C1 In2 S1 (space group #122), temperature: 300, mass of: S, mass: 127.6 by Boltzmann equation in r2SCAN, with S's mass set to 127.6 → Tr(κ_ph)/3 at T = 300 K from the phonon Boltzmann equation at the r2SCAN level, with one atomic species assigned a different mass 11.97 W/mK, largest eigenvalue of κ_lat (r2SCAN, phonon BTE, T = 300 K, one element's mass altered) 12.49 W/mK, κ_lat along the lowest-conductivity axis (T = 300 K, BTE, r²SCAN, mass of one atomic species changed) 11.72 W/mK, κ_L,max/κ_L,min at 300 K (r²SCAN, BTE, mass of one element modified) 1.07, r2SCAN BTE isotope-pure κ_ph at T = 300 K, averaged over directions, with one element assigned a different mass 12.10 W/mK, r²SCAN BTE mode-averaged phonon linewidth normalized by frequency at 300 K with mass substitution on one element 0.52 %
Mg2GaAsN4 (space group Pmn21), temperature: 300, mass of: As, mass: 31.0 by Boltzmann equation in r2SCAN, with As's mass set to 31 → Tr(κ_ph)/3 at T = 300 K from the phonon Boltzmann equation at the r2SCAN level, with one atomic species assigned a different mass 50.76 W/mK, largest eigenvalue of κ_lat (r2SCAN, phonon BTE, T = 300 K, one element's mass altered) 56.76 W/mK, κ_lat along the lowest-conductivity axis (T = 300 K, BTE, r²SCAN, mass of one atomic species changed) 39.30 W/mK, κ_L,max/κ_L,min at 300 K (r²SCAN, BTE, mass of one element modified) 1.44, r2SCAN BTE isotope-pure κ_ph at T = 300 K, averaged over directions, with one element assigned a different mass 53.04 W/mK, r²SCAN BTE mode-averaged phonon linewidth normalized by frequency at 300 K with mass substitution on one element 0.46 %
Nd2GeBr2 (space group P-3m1), temperature: 300, mass of: Nd, mass: 40.1 by Boltzmann equation in r2SCAN+rVV10, with Nd's mass set to 40.1 → Tr(κ_ph)/3 at T = 300 K from the phonon Boltzmann equation at the r2SCAN level, with one atomic species assigned a different mass 4.57 W/mK, largest eigenvalue of κ_lat (r2SCAN, phonon BTE, T = 300 K, one element's mass altered) 6.38 W/mK, κ_lat along the lowest-conductivity axis (T = 300 K, BTE, r²SCAN, mass of one atomic species changed) 0.97 W/mK, κ_L,max/κ_L,min at 300 K (r²SCAN, BTE, mass of one element modified) 6.56, r2SCAN BTE isotope-pure κ_ph at T = 300 K, averaged over directions, with one element assigned a different mass 4.64 W/mK, r²SCAN BTE mode-averaged phonon linewidth normalized by frequency at 300 K with mass substitution on one element 2.08 %
Bi2TiO5 (space group Cmc21), temperature: 300, mass of: Bi, mass: 47.9 by Boltzmann equation in r2SCAN, with Bi's mass set to 47.9 → Tr(κ_ph)/3 at T = 300 K from the phonon Boltzmann equation at the r2SCAN level, with one atomic species assigned a different mass 1.74 W/mK, largest eigenvalue of κ_lat (r2SCAN, phonon BTE, T = 300 K, one element's mass altered) 1.92 W/mK, κ_lat along the lowest-conductivity axis (T = 300 K, BTE, r²SCAN, mass of one atomic species changed) 1.58 W/mK, κ_L,max/κ_L,min at 300 K (r²SCAN, BTE, mass of one element modified) 1.21, r2SCAN BTE isotope-pure κ_ph at T = 300 K, averaged over directions, with one element assigned a different mass 1.74 W/mK, r²SCAN BTE mode-averaged phonon linewidth normalized by frequency at 300 K with mass substitution on one element 6.89 %